First-principles data

InGa2AlO6 (Cm) (+0.5% biaxial strain in the (100) plane) was studied in PBE0@PBE, where its computed smallest direct gap equals 4.530 eV.
A sheet of thallium gallium disulfide was studied in revPBE, where its computed smallest direct gap equals 1.292 eV.
Y3GeN3O2 (Fmm2) ((001)-plane biaxial strain: +1.5%) was studied in DFT (r2SCAN), where its computed smallest direct gap equals 2.942 eV.
B2NP (P-6m2) (2 GPa) was studied in HSE06@PBE, where its computed smallest direct gap equals 0.736 eV.